First-principles data

Formula & Space group & Case & Theory & Remark & Result & experimental value \\
\hline
KHBr2 & I4/mcm & +3% shear strain between [001] and [100] & evGW0@r2SCAN & - & theoretical band gap 7.27 eV & - \\
Co2 Gd3 Zn1 & No. 123 & - & PBEsol+U & doubtful & DOS near E$_F$ (about ±0.2 eV) 0.635 states/eV per atom; spin polarisation of the electronic states near the Fermi level 7.96 %; maximum local spin moment 7.024 Bohr magnetons & - \\
Ba1 Ca1 Ge1 S4 & No. 11 & under uniaxial strain of -3% in the [100] direction & r2SCAN & - & hole effective mass (harmonic mean over directions) 0.794 m_0; E$_{strain}$ 4.013 meV atom⁻¹; uniaxial stress (tension positive) -1.565 GPa & - \\
N2 O1 Zr2 & No. 139 & - & HSE06 & - & theoretical band gap 2.72 eV & - \\
Hg2Mg2S3Te & Cm & - & r2SCAN & - & crystallographic density D$_x$ 5.238 g/cc; mean NN distance 2.514 Å; length of lattice vector a 13.88 Å; b 4.251 Å; length of lattice vector c 7.362 Å; β angle of the conventional unit cell 100.4 deg & - \\
Co1 Mo1 & No. 62 & - & LDA & - & DOS near E$_F$ (about ±0.2 eV) 1.147 states/eV per atom & - \\
Ba3Al2O6 & I4/mmm & - & LDA & doubtful: it includes the strain energy of another functional's geometry & E$_{form}$ -3.34 eV atom⁻¹ & Ba3Al2O6 (Pa-3): formation enthalpy = -3508.3 kJ/mol (298 K) \\
Cs1 N2 Sb1 & No. 227 & 4 GPa & PBEsol & - & atomic volume 21.1 Å^3/atom & - \\
In1 N4 Sc3 & No. 221 & under biaxial strain of +1% in the (001) plane & PBEsol & - & atomic volume 11.7 Å^3/atom & - \\
Al4 Ni3 Rh1 & No. 123 & - & HSE06 & - & bulk modulus 181 GPa & - \\
Be6 Cd1 Hg1 Se8 & No. 216 & - & LDA & - & atomic volume 19.0 Å^3/atom & - \\
Ba2In5Al3 & P-4m2 & at 0.5 GPa & r2SCAN & - & theoretical band gap 0.00 eV & - \\
Ir1 Si2 & No. 225 & - & HSE06 & - & theoretical band gap 0.00 eV & - \\
C$_6$H$_{14}$N$_8$NiO$_2$ & No. 14 & - & SCAN & - & electron band mass 1.61 m_0 & - \\
SrAuP & P-6m2 & - & PET-OMat-S (machine-learned potential) & without LO-TO splitting & highest optical phonon frequency at Γ 199 cm^-1 & - \\
Al2 In2 N1 P3 & No. 156 & - & SevenNet-0 (machine-learned potential) & - & E$_{form}$ -0.21 eV atom⁻¹ & - \\